In2PSb (space group P3m1), neutral In vacancy (next to 3 P and 1 Sb), 36-atom cell / PBE0 / total magnetic moment per cell: 1 μ_B / highest spin moment of any atom: 0.062 μ_B
Al2MnO4 spinel, neutral missing manganese atom, 56-atom cell / PW91+U (remark: doubtful: the moment doesn't fit the electron count, so bands are partly filled on this k-mesh) / total magnetic moment per cell: 5.407 μ_B / highest spin moment of any atom: 4.485 μ_B
SiO2 (space group I4/mcm), antimony-on-silicon substitution, 1 in 8 / PBE+D3 / total magnetic moment per cell: 1 μ_B / highest spin moment of any atom: 0.470 μ_B
B6PN5 (space group P31m), neutral nitrogen interstitial, 36-atom cell / r2SCAN+rVV10 / total magnetic moment per cell: 1 μ_B / highest spin moment of any atom: 0.255 μ_B
kyanite (Al2SiO5), neutral missing silicon atom (site 1 of 2), 32-atom cell / r2SCAN+D4 / total magnetic moment per cell: 4 μ_B / highest spin moment of any atom: 0.740 μ_B
ordered HfS1.5Se0.5 (space group P3m1), antimony-on-sulfur substitution (site 1 of 3), 1 in 12 / LDA (remark: doubtful) / total magnetic moment per cell: 0.445 μ_B / highest spin moment of any atom: 0.094 μ_B
Pb2TiSnO6 (space group I4mm), F substituting for O (next to 1 Sn), 16.7% F / PW91 / total magnetic moment per cell: 1 μ_B / highest spin moment of any atom: 0.228 μ_B
ordered Ge0.4Si0.6 (space group C2/m), neutral missing germanium atom (next to 1 Ge and 3 Si), 30-atom cell / PBEsol / total magnetic moment per cell: 0.098 μ_B / highest spin moment of any atom: 0.013 μ_B